formula  symmetry  functional  result
Ba₄Mo₂ReO₁₂  No. 166  r2SCAN+U  energy gain of the lowest magnetic state found (collinear or noncollinear) over the trial's own order 13.6 meV per magnetic atom; energy gain of noncollinear order at fixed geometry 9.0 meV per magnetic atom; relative spin angle θ for the closest neighbors that are not collinear 120 °; E(lowest collinear) − E(noncollinear) 9.0 meV per magnetic atom; energy lowering from the most stable planar or collinear to a non-coplanar spin structure 0.0 meV per magnetic atom; energy of the FM state above the lowest magnetic order (collinear or noncollinear) 124 meV per magnetic atom
MnF2  Pa-3  r2SCAN+U+rVV10  energy gain of the lowest magnetic state found (collinear or noncollinear) over the trial's own order 0.0 meV per magnetic atom; energy gain of noncollinear order at fixed geometry 0.0 meV per magnetic atom; E(lowest collinear) − E(noncollinear) 0.0 meV per magnetic atom; energy lowering from the most stable planar or collinear to a non-coplanar spin structure 0.0 meV per magnetic atom; energy of the FM state above the lowest magnetic order (collinear or noncollinear) 15 meV per magnetic atom; magnetisation with non-collinear order allowed 0.00 T
CuO (cupric oxide)  No. 9  r2SCAN+U  energy gain of the lowest magnetic state found (collinear or noncollinear) over the trial's own order 2.6 meV per magnetic atom; energy gain of noncollinear order at fixed geometry 0.7 meV per magnetic atom; relative spin angle θ for the closest neighbors that are not collinear 34 °; E(lowest collinear) − E(noncollinear) 0.9 meV per magnetic atom; energy lowering from the most stable planar or collinear to a non-coplanar spin structure 0.0 meV per magnetic atom; energy of the FM state above the lowest magnetic order (collinear or noncollinear) 30 meV per magnetic atom
WMoO₄  No. 65  r2SCAN+U  energy gain of the lowest magnetic state found (collinear or noncollinear) over the trial's own order 0.0 meV per magnetic atom; energy gain of noncollinear order at fixed geometry 0.0 meV per magnetic atom; E(lowest collinear) − E(noncollinear) 0.0 meV per magnetic atom; energy lowering from the most stable planar or collinear to a non-coplanar spin structure 0.0 meV per magnetic atom; energy of the FM state above the lowest magnetic order (collinear or noncollinear) 0.0 meV per magnetic atom; magnetisation with non-collinear order allowed 0.66 T
CoIn2AlO6  Amm2  r2SCAN meta-GGA  energy gain of the lowest magnetic state found (collinear or noncollinear) over the trial's own order 0.0 meV per magnetic atom; energy gain of noncollinear order at fixed geometry 0.0 meV per magnetic atom; E(lowest collinear) − E(noncollinear) 0.0 meV per magnetic atom; energy lowering from the most stable planar or collinear to a non-coplanar spin structure 0.0 meV per magnetic atom; magnetisation with non-collinear order allowed 0.00 T; resultant moment per magnetic site with spin orientations relaxed 0.00 Bohr magnetons
Cu₂FeRh₃O₇  No. 160  r2SCAN+U  energy gain of the lowest magnetic state found (collinear or noncollinear) over the trial's own order 25.9 meV per magnetic atom; energy gain of noncollinear order at fixed geometry 25.9 meV per magnetic atom; E(lowest collinear) − E(noncollinear) 22.5 meV per magnetic atom; energy of the FM state above the lowest magnetic order (collinear or noncollinear) 334 meV per magnetic atom
Fe₂W₂O₉  No. 36  r2SCAN+U  energy gain of the lowest magnetic state found (collinear or noncollinear) over the trial's own order 15.0 meV per magnetic atom; energy gain of noncollinear order at fixed geometry 17.2 meV per magnetic atom; relative spin angle θ for the closest neighbors that are not collinear 120 °; E(lowest collinear) − E(noncollinear) 14.1 meV per magnetic atom; energy lowering from the most stable planar or collinear to a non-coplanar spin structure 0.0 meV per magnetic atom; energy of the FM state above the lowest magnetic order (collinear or noncollinear) 187 meV per magnetic atom
CaCu₃HfTc₃O₁₂  No. 11  r2SCAN+U  energy gain of the lowest magnetic state found (collinear or noncollinear) over the trial's own order 9.1 meV per magnetic atom; energy gain of noncollinear order at fixed geometry 9.8 meV per magnetic atom; relative spin angle θ for the closest neighbors that are not collinear 100 °; E(lowest collinear) − E(noncollinear) 9.1 meV per magnetic atom; energy lowering from the most stable planar or collinear to a non-coplanar spin structure 0.0 meV per magnetic atom; magnetisation with non-collinear order allowed 0.11 T